First-principles data

crystal	space group	system	expt.	functional	remark	E_vac − EF [eV]
hexagonal EuAg5	P6/mmm	(10-11) slab, half a plane of Ag termination above Ag and Ag	-	r2SCAN	-	4.02
tetragonal NdPd2Si2	I4/mmm	(101) slab, half a plane of Nd termination above Pd	-	r2SCAN	-	2.85
LiEuSb	Pnma	(100) surface, ending in half a plane of Eu over Li, Sb, Sb, Li, 2 Eu and Li	-	r2SCAN+rVV10	-	2.20
Sc9Al3N2	P-3m1	(10-10) surface, ending in ScAl over 2 Sc	-	r2SCAN	-	3.64
CaPd2F11	I4/mcm	(112) surface, ending in F over 2 F, 2 F and Pd	-	r2SCAN	The work function lies outside the usual range, so it may be wrong	9.31
La3Ni4P4O2	I4/mmm	(1114) surface, ending in P over LaNi2P	-	r2SCAN	-	3.40
Ge	-	(110) slab, Ge termination above Ge	Ge (cubic, Fd-3m): work function 4.8 eV (300 K)	r2SCAN	-	4.81
BaNiCo3O8	R-3m	(10-11) surface, ending in 2 O over NiCo	-	r2SCAN	-	6.80